Calculations on one impact of a neutral 15 eV Ar atom on reconstructed F-terminated a-SiO2 surface (incident along the normal, aimed at a point 0.1 Å from the highest atom, which is F, on a line that passes 0.10 Å from F 0.8 Å above the top and 1.02 Å from Si 0.4 Å below the top, slab at 0 K, depths below the host's highest atom, negative above it) with r²SCAN molecular dynamics (remark: the total energy wasn't well conserved; one trajectory, not a mean; a learned potential made the glass) yield a kinetic energy of the projectile (at 1.3 fs) of 15.00 eV, a kinetic energy of the projectile (at 8.9 fs) of 14.87 eV, a kinetic energy of the projectile (at 16.7 fs) of 12.97 eV, a kinetic energy of the projectile (at 24 fs) of 5.92 eV, a kinetic energy of the projectile (at 28.1 fs) of 2.44 eV and a kinetic energy of the projectile (at 69.5 fs) of 0.24 eV.